At the ωB97X-D3(BJ) level, the gas-phase reaction Ru(C2H5)Cp(CO)2 + Si(OH)3(Si(OH)3) → Ru(Si(OH)3)Cp(CO)2 + Si(OH)3(CH2CH3) (second reactant: a molecular model of an oxygen vacancy, which is an Si-Si bond; surface modeled: silica) shows a Ru-Si distance (new bond in the first product) of 2.33 Å, a Ru-Si Mayer bond order (new bond in the first product) of 0.89, a Hirshfeld charge on the Ru in the first product of 0.25 e, a Si-C distance (new bond in the second product) of 1.85 Å, a Si-C Mayer bond order (new bond in the second product) of 1.10 and a Hirshfeld charge on the Si in the second product of 0.52 e.